First-principles data

Within dielectric-dependent range-separated hybrid r2SCAN, O_Se adjacent to V_Se in the same Se plane, free-standing 2H-MoSe2 single layer (remark: a charge is only barely stable) is found to have a most stable charge with Fermi level in mid gap of 0.00 e, a highest stable charge of 1 e and a lowest stable charge of -1 e.
Within r2SCAN+rVV10, Te_Mo in free-standing monolayer 2H-MoTe2 is found to have a most stable charge with Fermi level in mid gap of 0.00 e.